Ga3AlSb4 [P-43m, no. 215], (210) slab, outermost layer Al (out of GaAl), subsurface half a layer of Sb, half a layer of Ga and 2 Sb, from the bulk band edges; HSE06 hybrid DFT; ionization energy 4.7 eV